DFT results

Crystal; Space group; System; Theory; Seebeck coefficient at 600 K and a hole concentration of 10²⁰ cm⁻³ in the constant relaxation time approximation [μV K⁻¹]; Hole m*_cond at p = 10²⁰ cm⁻³ and 600 K [m_0]; Complexity factor N_v*K* at a hole doping level of 10²⁰ cm⁻³ and T = 600 K; Maximum p-type power factor at 600 K (τ = 10 fs) [μW/(cm K²)]; Maximum p-type power factor along the best axis at 600 K (τ = 10 fs) [μW/(cm K²)]; Best-to-worst-axis S²σ ratio at 600 K, at the hole concentration that maximizes the best-axis S²σ
CuScTe2; P3m1; temperature: 600, bands: hse06, doping: 20; Boltzmann transport at a constant relaxation time (r2SCAN's bands fitted to HSE06's, with spin-orbit coupling); 124; 0.35; 1.7; 12.3; 13.0; 1.1